First-principles data

compound & case & theory & remark & mean ICOHP per Cl-Si bond, added Cl with 1 Si neighbors [eV] & ICOBI bond index of the Cl–Si bonds, averaged over added Cl with Si coordination number 1 \\
\hline
Cl/Si$_{0.5}$Ge$_{0.5}$(100)-p(2×2) (buckled dimers) at 4.9 Cl nm⁻², from the clean surface & 1.23 nm² surface cell & r2SCAN+rVV10 & from a provisional projection; one random arrangement of the alloy & -7.22 & 0.91 \\
β-Si$_{3}$N$_{4}$(10$\bar{1}$0) with 4.5 NH$_{2}$ and 4.5 NH per nm², after replacing 1.5 NH$_{2}$ per nm² by Cl & 1.32 nm² surface cell & r2SCAN+rVV10 & from a provisional projection & -7.07 & 0.80 \\
initially bare 4H-SiC(11$\bar{2}$0) after adsorption of 11.2 HCl per nm² & 1.07 nm² surface cell & r2SCAN+rVV10 & a rebuilt layer, which a real surface needn't reach; from a provisional projection & -7.41 & 0.87 \\